We ran r2SCAN meta-GGA on Si-site As at the (113) twin boundary in the C54 phase of TiSi₂ (most stable site, one solute atom per 0.72 nm², with a the shortest axis and c the longest) and found that its closest As-Si separation at the solute atom is 2.56 Å, its closest As-Ti separation at the solute atom is 2.65 Å, its Bader partial charge of the As impurity atom is -0.83 e and its Voronoi polyhedral volume of the As solute atom is 16.6 Å³.